Formula  Symmetry  Case  Theory  Remark  Surface energy [J/m2]
Sc3Al2N5  Immm  (010) surface, 4.4 Å film  DFT-r2SCAN  doubtful: it includes the strain energy of another functional's geometry  1.2